When EuCN2 (Pnma) is calculated with r²SCAN shifted to the HSE06 gap, the calculated absorption edge offset above Eg is 0.32 eV, the energy at which direct absorption first reaches 10 per micrometre is 2.87 eV, the direct optical absorption coefficient α at λ = 589 nm is 0.00 per μm and the photovoltaic efficiency limit of a 0.5 μm film from direct optical transitions is 8.7 %.
We ran DFT (r2SCAN) on the 121Sb Mössbauer effect in FeSc4Sb (C2/c) and found that its Sb isomer shift relative to InSb is 1.57 mm/s, its signed quadrupole coupling constant (QCC) of Sb is -4.81 mm/s, its electric field gradient (EFG) Vzz at antimony nuclei is 11.0 ×10²¹ V/m² and its EFG asymmetry parameter η at the Sb site is 0.30.